With v2-sregTM, we obtain for a sheet of BSe [Fmm2] (4 layers) (remark: doubtful) an electron effective mass of 0.32 m₀.
With rMS-RPBEl, we obtain for Sr5SSe4 [I4/mmm, no. 139] (remark: doubtful) an electron effective mass of 0.40 m₀.
With DFT-r2SCAN, we obtain for Cd3Hg2Se2Te3 [Cm, no. 8] (remark: doubtful: the gap is so narrow that the bands may be inverted) an electron effective mass of 0.03 m₀.
Calculations on CaGaI3 [C2/m, no. 12] with DFT-r2SCAN (remark: doubtful) yield an electron effective mass of 0.73 m₀.
With DFT-PBEsol, we obtain for Zn4Se3Te [I-42m, no. 121] an electron effective mass of 0.09 m₀.
With HSEsol, we obtain for CsRbNbVN4 [F-43m, no. 216] an electron effective mass of 0.33 m₀.
Calculations on CaAg2SiSe4 [I222] with TASK yield an electron effective mass of 0.27 m₀.
With OFR2, we obtain for MgGa2Te4 [I-42m, no. 121] an electron effective mass of 0.13 m₀.
With DFT-r2SCAN, we obtain for Na2TeF6 [P312] an electron effective mass of 1.65 m₀.
With rVV10, we obtain for an ultrathin sheet of orange HgI2 [I4_1/amd, no. 141] (2 layers) an electron effective mass of 0.30 m₀.
With DFT-r2SCAN, we obtain for scheelite-type SrCrO4 an electron effective mass of 2.15 m₀.
With DFT-HSE06, we obtain for Mg3SeS2 [Pm] an electron effective mass of 0.25 m₀.
Calculations on Rb3Tl3Cl2Br4 [Cm, no. 8] with DFT-PBEsol yield an electron effective mass of 0.75 m₀.
Calculations on LuBiO4 [I41/a] with BLYP+U yield an electron effective mass of 0.27 m₀.
Calculations on NbVO5 [P2_1/m, no. 11] with r²SCAN+rVV10 (remark: doubtful) yield an electron effective mass of 1.16 m₀.
Calculations on Al2S3 [Cm, no. 8] with HLE16 yield an electron effective mass of 0.52 m₀.
With HLE16, we obtain for Cd4MgHgZn2Te8 [Imm2, no. 44] an electron effective mass of 0.14 m₀.
Calculations on KBaHgSb [F-43m, no. 216] with r²SCAN+rVV10 yield an electron effective mass of 0.21 m₀.
With DFT-PBEsol, we obtain for Pb2SrCaTe4 [P2/m, no. 10] an electron effective mass of 0.19 m₀.
With r²SCAN+D3(BJ)-ATM, we obtain for LaAuO [P4/nmm, no. 129] (remark: doubtful) an electron effective mass of 0.32 m₀.
With DFT-HSE06, we obtain for HgInPSe [R3m, no. 160] an electron effective mass of 0.05 m₀.
Calculations on Ca4GeS5 [I4] with HLE16 (remark: doubtful) yield an electron effective mass of 0.65 m₀.
With DFT-HSE06, we obtain for Ba4SbTe2Br [I4/mmm, no. 139] (remark: doubtful) an electron effective mass of 0.38 m₀.
With DFT-PBEsol, we obtain for Zn3CdAs4O14 [P1, no. 1] an electron effective mass of 0.28 m₀.